First-principles data

Task: estimate the harmonic transition-state theory on r2SCAN+rVV10//rev-vdW-DF2 result for the reaction (Cp)* → cyclo[CCHCHCHCH]* + H* on Ir(100) (remark: the same calculation in rev-vdW-DF2 missed its lab check on barriers).
Answer: log10 k$_{f}$(200 °C) in s⁻¹ 0.8, log10 k$_{f}$(300 °C) in s⁻¹ 3.0, log10 k$_{f}$(400 °C) in s⁻¹ 4.6 and log10 of the reverse rate constant in s⁻¹ at 300 °C, per site at unit coverages 6.3